Computed values

crystal, space group, system, theory, remark, "τ_ideal (true shear stress, first peak) [GPa]", engineering shear strain at peak shear stress [%], change in ideal shear strength relative to the pure host [%]
Si, Fd-3m, "ordered alloy with B on 1 of 16 Si sites, neutral Si15B cell of symmetry F-43m, in shear on (111) along [11-2], other stresses relaxed", RPBE, not checked against measurements; earlier instabilities weren't tested, 7.98, 31.5, 2.3